Simulation summary

* Al2SiO5 (Pnnm), +4.5% uniaxial strain along [001]: HSE06@PBE calculated smallest direct gap 6.524 eV [experiment: unstrained Al2SiO5 (andalusite, Pnnm): band gap = 9.2 eV (300 K, normal-incidence specular reflectance)]
* NaScZr2O6 (Amm2, orthorhombic): WC calculated smallest direct gap 3.606 eV